* alpha-GeSe [Pnma], Ta on Ge's site: r2SCAN+rVV10 nearest-neighbor Ta-Se distance (charge state +3) 2.38 Å, tantalum displacement from the lattice site in the +3 charge state 2.18 Å, nearest-neighbor Ta-Se distance (charge state +1) 2.58 Å, tantalum displacement from the lattice site in the +1 charge state 0.60 Å, nearest-neighbor Ta-Se distance (charge state 0) 2.60 Å, tantalum displacement from the lattice site in the 0 charge state 0.86 Å
* monoclinic As2Se3 [P21/c], Ta on As's site, on the 4e site with 3 Se neighbours at a mean 2.42 Å: HSE06 hybrid DFT (remark: this charge state isn't settled) nearest-neighbor Ta-Se distance (charge state -1) 2.38 Å, tantalum displacement from the lattice site in the -1 charge state 1.00 Å, nearest-neighbor Ta-Se distance (charge state -2) 2.50 Å, tantalum displacement from the lattice site in the -2 charge state 0.89 Å
* GeAsSe [Pnna], Ta in an interstitial position: DD-RSH-CAM (remark: this charge state isn't settled) nearest-neighbor Ta-Se distance (charge state +4) 2.42 Å, nearest-neighbor Ta-Se distance (charge state +3) 2.49 Å, nearest-neighbor Ta-Se distance (charge state +2) 2.62 Å, nearest-neighbor Ta-Ge distance (charge state +1) 2.50 Å, nearest-neighbor Ta-Se distance (charge state 0) 2.48 Å, nearest-neighbor Ta-Se distance (charge state -1) 2.48 Å